Simulation summary

InGaZnO$_{4}$ in a low-density amorphous state at 5.24 g/cm³, O atom (bonded to 3 In and 1 Zn at 2.10 to 2.33 Å), pristine, quenched model 3 by LAK on r2SCAN geometries (remark: such values missed their lab check; a learned potential made the glass) => quadrupole coupling C_Q of ¹⁷O 3.86 MHz